Simulation summary

Compound & Space group & System & Method & Remark & Result \\
\hline
Ca1 Ge1 Pt1 & P2_13, No. 198 & - & PBEsol & - & N(E) within ~0.4 eV of EF 0.319 states/eV per atom \\
Mg3 Y1 Zn3 & P6_3/m, No. 176 & - & N12-SX & - & N(E) within ~0.4 eV of EF 0.276 states/eV per atom \\
Al3 Ca2 Ga4 Zn1 & P-4m2, No. 115 & Sn_Zn defect, 1 in 4 & r²SCAN & - & N(E) within ~0.4 eV of EF 0.193 states/eV per atom \\
Ba2 Cu1 Ge4 Pt3 & C222, No. 21 & - & vdW-DF3-opt1 & - & N(E) within ~0.4 eV of EF 0.520 states/eV per atom \\
Ge2 La1 Ru2 Sr1 & P4mm, No. 99 & neutral V_Sr defect, 24-atom cell & PBEsol & - & N(E) within ~0.4 eV of EF 0.565 states/eV per atom \\
C1 S1 V2 & R-3m, No. 166 & neutral v_S defect, 28-atom cell & PBEsol & - & N(E) within ~0.4 eV of EF 0.715 states/eV per atom \\
C6 Nb1 Ti5 & P-3m1, No. 164 & neutral V_C defect (site 1 of 3), 48-atom cell & r²SCAN & - & N(E) within ~0.4 eV of EF 0.240 states/eV per atom \\
Ca1 Ga2 Pt3 & P6/mmm, No. 191 & - & PBEsol & doubtful & N(E) within ~0.4 eV of EF 0.244 states/eV per atom \\
B11 TiAu & - & - & PBEsol & - & N(E) within ~0.4 eV of EF 0.589 states/eV per atom \\
Al4 Li3 Mg1 & P-4m2, No. 115 & - & r²SCAN & - & N(E) within ~0.4 eV of EF 0.309 states/eV per atom \\
Al1 Ca4 Ga2 & R-3m, No. 166 & - & SCAN+rVV10 & - & N(E) within ~0.4 eV of EF 0.592 states/eV per atom \\
ordered Hf0.5Zr0.5CoNiZn & P-4m2, No. 115 & - & MS-B86bl & - & N(E) within ~0.4 eV of EF 0.701 states/eV per atom \\
Hf2TaPt9 & P4/mmm & neutral Pt vacancy (site 2 of 4), 24-atom cell & HSE06 & - & N(E) within ~0.4 eV of EF 0.454 states/eV per atom \\
Co2Hf3Si4 & C2/m & - & HSE06 & - & N(E) within ~0.4 eV of EF 0.385 states/eV per atom \\
La4 Sb1 Se3 & Pmmm, No. 47 & - & PBEsol & - & N(E) within ~0.4 eV of EF 0.547 states/eV per atom \\
Ag4Sn & I4/m & - & SOGGA & - & N(E) within ~0.4 eV of EF 0.275 states/eV per atom \\
Cu4 Ga1 La2 Zn3 & P-4m2, No. 115 & - & HISS & - & N(E) within ~0.4 eV of EF 0.517 states/eV per atom \\
S5 Sc5 Si1 & C2/m, No. 12 & neutral V_Sc defect (site 3 of 3), 44-atom cell & PBEsol & - & N(E) within ~0.4 eV of EF 0.183 states/eV per atom \\
VPd2NiGe2 & P-4m2 & neutral Pd-on-V antisite, 24-atom cell & HISS & - & N(E) within ~0.4 eV of EF 0.215 states/eV per atom; DOS spin polarization near EF -23.51 %; net μ_spin per cell 11.08 μB; largest single-site spin moment (m_max) 2.340 μB \\
Al1 N2 Zr3 & P6_3/mmc, No. 194 & - & OFR2 & - & N(E) within ~0.4 eV of EF 0.440 states/eV per atom \\
MgCr5TeSe7 & R3m & - & r²SCAN & doubtful: the average over energy may be far from the value at the Fermi level itself, and can even change the other way & N(E) within ~0.4 eV of EF 0.276 states/eV per atom \\
Al3 Cr2 & P4_132, No. 213 & - & r2SCAN+rVV10 & - & N(E) within ~0.4 eV of EF 0.714 states/eV per atom \\
Ga1 Ir1 Y1 & Pnma, No. 62 & - & SCAN+rVV10 & - & N(E) within ~0.4 eV of EF 0.576 states/eV per atom \\
Sr3ScIn12 & P4/mmm & Cd substituting for In (site 3 of 5), 1 in 24 & PBEsol & - & N(E) within ~0.4 eV of EF 0.503 states/eV per atom \\
Hf2 S8 Ta1 Zr1 & Cm, No. 8 & - & optB88-vdW & - & N(E) within ~0.4 eV of EF 0.287 states/eV per atom \\
Ga1 Ge2 Sb1 & I-42d, No. 122 & neutral V_Ge defect, 32-atom cell & WC & - & N(E) within ~0.4 eV of EF 0.088 states/eV per atom \\
Mo1 Pt7 & I4/mmm, No. 139 & neutral Pt_Mo defect, 40-atom cell & r²SCAN & - & N(E) within ~0.4 eV of EF 1.055 states/eV per atom \\
Si8 Ta1 Ti4 V3 & Pmm2, No. 25 & - & rev-vdW-DF2 & - & N(E) within ~0.4 eV of EF 0.621 states/eV per atom \\
Al8 Cu1 Pt2 Rh1 & P422, No. 89 & Ni_Pt defect (next to 8 Al and 2 Cu), 1 in 4 & BEEF-vdW & - & N(E) within ~0.4 eV of EF 0.430 states/eV per atom \\
Au1 P1 Sr1 & P-6m2, No. 187 & - & r²SCAN & - & N(E) within ~0.4 eV of EF 0.217 states/eV per atom \\
Co3 Mn2 Ta1 & Cmmm, No. 65 & - & WC & - & N(E) within ~0.4 eV of EF 0.632 states/eV per atom; DOS spin polarization near EF 25.12 %; largest single-site spin moment (m_max) 3.088 μB \\
C1 Hf2 N5 Nb4 & P3m1, No. 156 & neutral V_N defect (site 4 of 5), 48-atom cell & r²SCAN & - & N(E) within ~0.4 eV of EF 0.360 states/eV per atom \\